Computed values

We ran DFT-r2SCAN on Ca3Cu2Zn2Si4 [Immm] and found that its Cu 3d orbital occupancy per atom is 9.8, its normalized first moment of the occupied Cu 3d projected density of states about EF is -3.38 eV, its Zn 3d orbital occupancy per atom is 10, its normalized first moment of the occupied Zn 3d projected density of states about EF is -7.65 eV, its Si 3p orbital occupancy per atom is 3.9 and its normalized first moment of the occupied Si 3p projected density of states about EF is -2.60 eV.
When La2NiIrO6 [P-1] is calculated with r2SCAN+U, the Ir 5d orbital occupancy per atom is 6.7, the iridium 5d band centre (filled states only, valence band top at zero) is -3.53 eV, the O 2p orbital occupancy per atom is 4.9 and the oxygen 2p band centre (filled states only, valence band top at zero) is -3.89 eV.
We ran DFT-r2SCAN on Ba3CuGa4 [Pmmn] and found that its Ba 5p orbital occupancy per atom is 5.9, its normalized first moment of the occupied Ba 5p projected density of states about EF is -13.94 eV, its Cu 3d orbital occupancy per atom is 9.8, its normalized first moment of the occupied Cu 3d projected density of states about EF is -2.92 eV, its Ga 4s orbital occupancy per atom is 1.4 and its normalized first moment of the occupied Ga 4s projected density of states about EF is -5.47 eV.
When CaCoRhGe2 [I-4m2] is calculated with DFT-r2SCAN, the Ge 4p orbital occupancy per atom is 3.1 and the normalized first moment of the occupied Ge 4p projected density of states about EF is -3.50 eV.